Compound; Space group; Functional; Result
MgAu4Zn2Al; R-3m; r²SCAN; "Au–Al nearest-neighbor distance 2.64 Å; Au–Zn nearest-neighbor distance 2.69 Å; Mg–Au nearest-neighbor distance 2.80 Å"
Ta3O6N; Cm; HSE; "theoretical Eg^dir 3.73 eV; theoretical Eg^SOC 3.34 eV; theoretical smallest same-k valence-to-conduction gap with SOC 3.71 eV"
CaNb3O8; Cm; r²SCAN; "Js 0.066 T; spin polarisation at the Fermi level 18 %"
SiS2-type beryllium chloride; -; r2SCAN+rVV10; "mean Bader charge on beryllium atoms 1.72 e; mean Bader charge on chlorine atoms -0.86 e"
Zr4NiC3; P63/mmc; r²SCAN; "abs. cross section per particle volume (small sphere in water, 400–700 nm) 15 μm²/μm³; abs. cross section per particle volume (small sphere in water, 700–1350 nm) 4.0 μm²/μm³"
SrIrAl2; R3m; r²SCAN; worst-axis ρ0λ 86.6 ×10⁻¹⁶ Ω m²
Sr2Sc2Ge2O; I4/mmm; r²SCAN; "λ at the reflectance dip 580 nm; reflectance R(λ_dip) 35 %"
potassium lutetium double phosphate; P2_1/m; r²SCAN; "convex hull distance ΔE_hull 0.0 meV/atom; cohesive energy per atom 5.40 eV per atom; density 3.96 g/cc"
BiAlS2; C2/c; r²SCAN; "stiffness matrix element C11 241 GPa; stiffness matrix element C12 22.8 GPa; stiffness matrix element C13 27.6 GPa; stiffness matrix element C22 135 GPa; stiffness matrix element C23 49.9 GPa; stiffness matrix element C33 129 GPa"
HfMn2B2; I4/mmm; r²SCAN; "partial DOS of Hf 5d states at EF per eV and Hf atom 0.36; partial DOS of Mn 3d states at EF per eV and Mn atom 0.92; partial DOS of B 2p states at EF per eV and B atom 0.10"
La6Si2AsTe3; C2/m; r2SCAN+rVV10; "barycentre of the filled part of the As 4s band referenced to the Fermi energy -10.35 eV; electron occupation of the 4p subshell per arsenic atom 3.8; barycentre of the filled part of the As 4p band referenced to the Fermi energy -2.35 eV; electron occupation of the 5s subshell per tellurium atom 1.6; barycentre of the filled part of the Te 5s band referenced to the Fermi energy -11.64 eV; electron occupation of the 5p subshell per tellurium atom 4.5"
La4Rh2Au; I-42d; r²SCAN; "unscreened Drude plasma energy 1.87 eV; lowest of the three principal unscreened plasma energies 1.78 eV; lowest volume plasmon energy Ep 11.00 eV; negative of the ratio of the real to the imaginary part of the permittivity at 633 nm 0.07; solar-weighted absorptance of an optically thick sample 42 %; light transmittance τv of a 10 nm layer 27 %"